Simulation summary

W4O4(PO4)5 [Cc] | r2SCAN+U | elastic tensor component C11 68.6 GPa | elastic tensor component C12 39.3 GPa | elastic tensor component C13 27.8 GPa | elastic tensor component C22 126 GPa | elastic tensor component C23 48.0 GPa | elastic tensor component C33 98.8 GPa
tetragonal Ag2Ge2Sr [I4/mmm] | r2SCAN | elastic tensor component C11 122 GPa | elastic tensor component C12 24.9 GPa | elastic tensor component C13 53.6 GPa | elastic tensor component C33 118 GPa | elastic tensor component C44 40.6 GPa | elastic tensor component C66 25.7 GPa
La2O2(O2) [C2/m] | r2SCAN | elastic tensor component C11 152 GPa | elastic tensor component C12 109 GPa | elastic tensor component C13 84.8 GPa | elastic tensor component C22 197 GPa | elastic tensor component C23 116 GPa | elastic tensor component C33 206 GPa
cubic IrMgScZn [F-43m] | r2SCAN | elastic tensor component C11 147 GPa | elastic tensor component C12 102 GPa | elastic tensor component C44 71.6 GPa
AgFeGe2O6 [C2/c] | r2SCAN+U | elastic tensor component C11 180 GPa | elastic tensor component C12 86.6 GPa | elastic tensor component C13 68.6 GPa | elastic tensor component C22 183 GPa | elastic tensor component C23 82.3 GPa | elastic tensor component C33 199 GPa
tetragonal CrCuPd4 [P4/mmm] | r2SCAN | elastic tensor component C11 263 GPa | elastic tensor component C12 94.3 GPa | elastic tensor component C13 150 GPa | elastic tensor component C33 217 GPa | elastic tensor component C44 94.3 GPa | elastic tensor component C66 45.4 GPa
In4Ge [C2/m] | r2SCAN | elastic tensor component C44 5.4 GPa | elastic tensor component C55 5.8 GPa | elastic tensor component C66 8.2 GPa | elastic tensor component C15 -0.1 GPa | elastic tensor component C25 0.4 GPa | elastic tensor component C35 -0.2 GPa
orthorhombic Ge2O7S [Pmn21] | r2SCAN+rVV10 | elastic tensor component C11 126 GPa | elastic tensor component C12 8.1 GPa | elastic tensor component C13 51.3 GPa | elastic tensor component C22 14.7 GPa | elastic tensor component C23 7.5 GPa | elastic tensor component C33 62.8 GPa